aqueous [Hg(C2H8N2)(H2O)3]²⁺ (distorted square pyramidal, singlet, ligand bound by 2 amine N; ligand, in any protonation state: ethylenediamine) was studied in ωB97M-V/SMD//B3LYP-D4 with no outer waters, where its net atomic charge of mercury from intrinsic atomic orbitals equals 1.44 e, its intrinsic atomic orbital charge on the ethylenediamine ligand equals 0.35 e, its ⟨q_IAO⟩ of the H₂O ligands equals 0.07 e and its IAO charge on the most positive H equals 0.443 e.
Within ωB97M-V/SMD//B3LYP-D4 with no outer waters, [Hg(NH3)6]²⁺ in aqueous solution (octahedral, spin multiplicity 1) is found to have a net atomic charge of mercury from intrinsic atomic orbitals of 1.42 e, a ⟨q_IAO(NH3)⟩ per ligand of 0.10 e and an IAO charge on the most positive H of 0.326 e.
Within ωB97M-V/SMD//B3LYP-D4 with no outer waters, [Hg(C2H7NO)(H2O)3]²⁺ in aqueous solution (roughly trigonal bipyramidal, singlet, ligand bound by 1 alcohol OH and 1 amine N, protonated at coordinated alcohol O; ligand, in any protonation state: ethanolamine) is found to have a net atomic charge of mercury from intrinsic atomic orbitals of 1.45 e, an intrinsic atomic orbital charge on the ethanolamine ligand of 0.32 e, a ⟨q_IAO⟩ of the H₂O ligands of 0.07 e and an IAO charge on the most positive H of 0.440 e.
Within ωB97M-V/SMD//B3LYP-D4 with no outer waters, aqueous [Hg(NH3)3(H2O)2]²⁺ (trigonal bipyramidal, singlet) is found to have a net atomic charge of mercury from intrinsic atomic orbitals of 1.42 e, a ⟨q_IAO(NH3)⟩ per ligand of 0.18 e, a ⟨q_IAO⟩ of the H₂O ligands of 0.03 e and an IAO charge on the most positive H of 0.421 e.